Formula	Symmetry	System	Method	Remark	Result
Cl4Cs3Fr	Cmmm, #65	-	r²SCAN	-	lowest zone-center optical phonon frequency (negative if imaginary) 25.25 cm⁻¹; average high-frequency dielectric constant 2.345; direction-averaged n(0) 1.531
Sb2V	I4/mcm, #140	(110)-plane biaxial strain: -2%	PET-OMat-S (machine-learned potential)	-	lowest zone-center optical phonon frequency (negative if imaginary) 101.7 cm⁻¹
Na2AcLuSe4	P2/m	-	r²SCAN	without LO-TO splitting	top zone-centre optical mode 180 cm⁻¹
CuPt2Ti	I4/mmm, #139	-	r²SCAN	-	cell volume per atom 14.2 Å³ per atom